## MgLu<sub>2</sub>RhO<sub>6</sub> [R-3, rhombohedral]
r²SCAN results
formation energy per atom: -2.70 eV atom⁻¹

## BaSr2In [I4/mmm]
optB86b-vdW results
remark: doubtful: it includes the strain energy of another functional's geometry
formation energy per atom: -0.24 eV atom⁻¹

## 2H delafossite CuAlO<sub>2</sub>, +1.6% biaxial strain in the (10-10) plane, other dimensions held
GGA-PBEsol results
E<sub>strained</sub> − E<sub>unstrained</sub>: 7.211 meV/atom
mean in-plane stress σ<sub>∥</sub> (positive = tensile): 7.881 GPa

## SbBr<sub>3</sub> [P-1, triclinic], at 4 GPa
HSE06+D3(BJ) results
remark: without LO-TO splitting
ω<sub>max</sub>(Γ): 215 1/cm

## NiWF<sub>6</sub> [R-3, rhombohedral]
DFT-LDA results
remark: doubtful: it includes the strain energy of another functional's geometry
formation energy per atom: -2.33 eV atom⁻¹

## LaCu<sub>2</sub>In<sub>3</sub> [P6/mmm, hexagonal]
HSEsol results
wavenumber of the lowest-lying optical phonon at the Brillouin zone centre (negative if imaginary): 39.99 1/cm

## BaMgZn [P4/nmm, tetragonal], on the lattice of BaMgAu
r²SCAN results
calculated band gap E<sub>g</sub>: 0.00 eV

## Al<sub>3</sub>GaN<sub>4</sub> [Amm2, orthorhombic]
HSE results
formation energy per atom: -1.23 eV atom⁻¹

## Sn<sub>5</sub>SSe<sub>3</sub>Te [R3m, rhombohedral], +1.5% uniaxial strain along [0001]
HISS results
V/N: 28.6 Å^3/atom

## Ba<sub>4</sub>AsSe<sub>2</sub>I [P2/m, monoclinic]
r²SCAN results
effective mass of electrons: 0.41 m_e

## Zr<sub>2</sub>Nb<sub>2</sub>AlGa [Cmcm, orthorhombic]
GGA-PBEsol results
V/N: 18.7 Å^3/atom

## ZnTe, +2.4% uniaxial strain along [001]
bond-order (force field) results
E<sub>strained</sub> − E<sub>unstrained</sub>: 2.054 meV/atom
tension-positive uniaxial stress: 1.019 GPa

## Ga<sub>5</sub>AlN<sub>6</sub> [Cmmm, orthorhombic], -1% biaxial strain in the (001) plane
r²SCAN results
static ε<sub>r</sub>: 43.5

## GaAlN<sub>2</sub> [P3m1, trigonal], +2.4% biaxial strain in the (10-10) plane
r²SCAN results
E<sub>strained</sub> − E<sub>unstrained</sub>: 15.93 meV/atom
mean in-plane stress σ<sub>∥</sub> (positive = tensile): 9.597 GPa

## TaSi [Cmcm, orthorhombic]
HSE results
near-Fermi-level density of states (DOS, window half-width ≈ 0.2 eV): 0.404 states/eV per atom
mean magnitude of the group velocity on the Fermi surface: 7.034 10⁵ m/s

## NbTaSi2C4 [P3m1], -2.4% uniaxial strain along [11-20], other dimensions held
PET-OMAD-S (machine-learned potential) results
remark: without LO-TO splitting
ω<sub>max</sub>(Γ): 744 1/cm